Calculated properties

WGeSi, (010) surface slab, t_film ≈ 8 Å, surface ∥ parent {001}_tet
functional: PBE
work function φ: 4.37 eV

CdFeBr₄ (C2/m, no. 12), two-dimensional (2D) nanosheet, N = 2 layers
functional: rVV10
work function φ: 5.59 eV

AgAl (R-3m), (11-20) surface, 4.4 Å film
functional: PBE
work function φ: 4.46 eV

In3AsSb2 (P-3m1), (11-20) surface, 6.2 Å film
functional: PBEsol
work function φ: 4.26 eV